Formula  System  Method  d(C–Ga) at the defect [Å]  Total spin moment m_spin [μB]
sapphire (aluminium oxide)  defect pair of carbon substituting for oxygen and gallium substituting for aluminum (C_O–Ga_Al), charge 0, C1 symmetry  r²SCAN  1.894  2